Simulation summary

When the reaction of adsorbed Ni(C2H5)Cl with adsorbed H to form adsorbed NiCl and adsorbed C2H6 on the Al-terminated (100) facet of NiAl is calculated with r2SCAN+rVV10//rev-vdW-DF2 (remark: the same calculation in rev-vdW-DF2 missed its lab check), the activation energy relative to the separately adsorbed reactants is 1.04 eV.
When the etch step (*O)3Si(CH3) + HF(g) + H2O(g) → (*O)3SiF + CH4(g) + H2O(g) (HF replacing CH3, with H2O as the proton's relay) on α-cristobalite SiO2(101) slab terminated by 4.9 single Si–OH groups per nm² of surface (1.63 nm² cell) is calculated with rev-vdW-DF2//r2SCAN+rVV10 (remark: not checked against measurements), the E(slab with both reactants co-adsorbed) − E(slab) − ΣE(isolated molecules) is -1.32 eV and the reaction energy from separated reactants to separated products at the most favorable site found is -1.37 eV.